Computed values

Compound, Symmetry, experimental value, Theory, Result
Fe3Ni3Se8, R-3m, -, r²SCAN, largest atomic magnetic moment 3.53 Bohr magnetons; magnetization 0.01 T; Fermi-level spin polarization magnitude 60 %; energy of the lowest non-ferromagnetic order relative to the ferromagnetic state -58 meV per magnetic atom
K2PH2, Cm, -, GGA-PBEsol, mass per unit volume 1.65 g/cc
BaB2O4, R3c, band gap = 6.2 eV (β), G0W0 with the Bethe-Salpeter equation (from r²SCAN), theoretical optical gap E_opt from G_0W_0 plus the Bethe-Salpeter equation 7.00 eV; lowest zero-momentum exciton energy EX (G0W0/BSE) 7.09 eV; theoretical exciton binding energy included in the optical gap 0.89 eV
PdBaF4, Cmc21, "PdBaF4 (KBrF4 type, I4/mcm): density = 5.17 g/cm³ (pycnometry)", r²SCAN, mass per unit volume 5.42 g/cc; decomposition energy (negative if stable) 14 meV per atom; cohesive energy per atom 4.41 eV atom⁻¹